crystal  symmetry  case  experiment  method  remark  result
B19′ NiTi(1 0 0)  -  thickness t = 8.4 Å  -  PBEsol  -  density of states within about 0.2 eV of the Fermi energy 0.984 states/eV per atom
trigonal K<sub>2</sub>Hg<sub>2</sub>AsSb  P3m1  -  -  HSE06  -  calculated energy gap between occupied and unoccupied states 0.048 eV
tetragonal intermetallic Y<sub>5</sub>RuIr<sub>4</sub>  P4/mmm  -  -  MACE-MPA-0 (machine-learned potential)  -  mean atomic volume 20 Å³/atom
orthorhombic mercury zinc sulfide HgZn<sub>2</sub>S<sub>3</sub>(0 1 0)  Fdd2  thickness t = 17.6 Å  -  HSE06  -  calculated min. direct gap 2.401 eV
hexagonal yttrium telluride Y<sub>8</sub>Te  P-62m  lutetium on the yttrium site (LuY) (12-fold site), on 1 of 24 sublattice sites  -  r²SCAN  -  energy of substitution 0.1 eV
Cd4SSe2Te  Amm2  -  -  AM05  doubtful: it includes the strain energy of another functional's geometry  ΔE<sub>f</sub> -0.5 eV per atom
RhSb3Se6S2  C2/m  -  -  SevenNet-0 (machine-learned potential)  doubtful: it includes the strain energy of another functional's geometry  E<sub>mix</sub> (ref. RhSb<sub>3</sub>S<sub>8</sub> and RhSb<sub>3</sub>Se<sub>8</sub>, both R-3m) 3.649 meV per atom
triclinic W<sub>2</sub>Sn<sub>2</sub>Te<sub>3</sub>S<sub>5</sub>  P1  -  -  LDA  doubtful: it includes the strain energy of another functional's geometry  E<sub>mix</sub> (ref. WSnTe<sub>4</sub> and WSnS<sub>4</sub>, both Cm) 9.820 meV per atom
monoclinic hafnium platinum antimonide Hf<sub>10</sub>PtSb<sub>5</sub>  C2  neutral antimony on the hafnium site (SbHf) (15-fold site), 32-site supercell, all Δμ = 0 relative to the elemental phases  -  SCAN+rVV10  doubtful: it includes the strain energy of another functional's geometry  defect formation energy 1.7 eV
orthorhombic iridium indium oxide IrIn<sub>2</sub>O<sub>6</sub>  Pnnm  -  -  HSE06  doubtful: the run may have ended in a false, metastable or unconverged electronic or spin state  density of states within about 0.4 eV of the Fermi energy 0.197 states/eV per atom
Ag3VTe4  Pmn21  Ta substituting for V, 1 in 4  -  HSE06  doubtful: it includes the strain energy of another functional's geometry  energy of substitution -0.3 eV
monoclinic IrAsTe  P2<sub>1</sub>/c  neutral missing iridium atom (VIr), 24 atoms/cell  -  r²SCAN  -  mean outward NN displacement Δr around the defect 0.014 Å; max. displacement of host atoms 0.167 Å
orthorhombic intermetallic Fe<sub>3</sub>Ru<sub>5</sub>Co<sub>2</sub>Ni<sub>4</sub>  Amm2  -  -  r²SCAN  -  mass per unit volume 10.07 g cm⁻³; ⟨d<sub>NN</sub>⟩ 2.515 Å; unit-cell parameter a 3.571 Å; cell parameter along the b axis 3.686 Å; c-axis lattice parameter 25.69 Å; mean interatomic distance between iron and its 8 nearest neighbouring atoms 2.567 Å
Ca3N2  P-3m1  (10-11) surface, 17.8 Å film  bulk Ca3N2 (α, anti-bixbyite, Ia-3): band gap 1.55 eV  HSE06  -  calculated band-gap energy 1.6 eV
orthorhombic In<sub>2</sub>Al<sub>2</sub>PAs<sub>3</sub>  Amm2  tin on the arsenic site (SnAs) (site 1 of 2), on 1 of 12 sublattice sites  -  PET-OMat-S (machine-learned potential)  -  energy of substitution 1.7 eV
monoclinic intermetallic Ag<sub>9</sub>Cu  C2/m  -  -  PBEsol  -  lowest optical phonon frequency at Γ (imaginary shown as negative) 60.99 cm-1